DFT (LDA) predicts that rhombohedral Fe3PdPt3 in R3, No. 146 (on the lattice of Co3PdFe3) has a total magnetic moment per atom of 0.85 Bohr magnetons per atom.
DFT-PBEsol gives tetragonal Ti2Na2Sb2O in I4/mmm, No. 139 a total magnetic moment per atom of 0.00 Bohr magnetons per atom.
DFT (LDA) predicts that cubic PdCo3Fe4 in Im-3m, No. 229 has a total magnetic moment per atom of 2.06 Bohr magnetons per atom.
DFT-PBEsol gives MnFeNi6 in P4/mmm (+1.5% biaxial strain in the (100) plane) a total magnetic moment per atom of 1.20 Bohr magnetons per atom.